At the PET-OMat-S (machine-learned potential) level, PTa (Fdd2) shows a highest zone-centre vibration of the computed cell of 399.4 cm⁻¹. At the PBEsol level, InGaScAlO6 (R3) shows a mean electron effective mass of 0.33 electron masses. At the PBEsol level, the C2SiTa(11-20) surface (R3m) (6.4 Å slab) shows a calculated smallest direct gap of 0.393 eV. At the PBE+D3(BJ) level, Al2SSe (R3m) shows a calculated smallest direct gap of 2.443 eV.